Computed values

Task: estimate the DFT-r2SCAN result for hexagonal Pd4GeTi in No. 187.
Answer: density of states within about 0.2 eV of the Fermi level 0.688 states/eV per atom

Q: What does WC give for a 2D slab of WSSe (in-plane strain: +2%, biaxial)?
A: The computed smallest direct gap is 1.462 eV.